At the r2SCAN level, Zr$_{3}$MgO$_{4}$N$_{2}$ in P1 shows a B$_{0}$ of 178 GPa.